First-principles data

## β-In0.25Ga1.75O3/β-Al0.25In0.25Ga1.5O3 on β-Ga2O3(001)
a dielectric-dependent hybrid with spin–orbit coupling results
conduction band discontinuity ΔEc (positive if higher in the second layer): 0.164 eV
calculated energy gap of the first layer: 4.863 eV
calculated energy gap of the second layer: 5.036 eV

## Al0.8125Ga0.1875N/Al0.6875Ga0.3125N on AlN(0001)
HSE06 with spin–orbit coupling results
conduction band discontinuity ΔEc (positive if higher in the second layer): -0.202 eV
calculated energy gap of the first layer: 5.180 eV
calculated energy gap of the second layer: 4.797 eV